First-principles data

La$_3$TeS$_2$ in P$\bar{3}$m1 / optB88-vdW (remark: doubtful: it includes the strain energy of another functional's geometry) / formation energy per atom -2.20 eV atom⁻¹